First-principles data

Fr2LiAcBr6 [No. 225] by r2SCAN+rVV10 shifted to the HSE06 gap -> refractive index at long wavelengths 1.79, electronic permittivity 3.22, refractive index at 589 nm 1.83, Abbe number 34, onset of direct absorption at 1 per μm 5.65 eV, computed onset above band gap 0.28 eV
TiPN3 [No. 15] by r2SCAN meta-GGA -> electron mass (at 28° from [101]) 1.1 m_e, electron mass (at 7° from [10−1]) 1.2 m_e, electron mass (along b) 1.4 m_e
Tl2PtS2 [No. 55] by r2SCAN meta-GGA -> mean Bader basin volume (Tl) 27.6 Å³, mean Bader basin volume (Pt) 19.4 Å³, mean Bader basin volume (S) 23.6 Å³
Co2Pt [No. 62] by r2SCAN meta-GGA -> states at Fermi level with spin-orbit coupling 0.76 per eV per atom, cohesive energy with spin-orbit coupling 4.88 eV/atom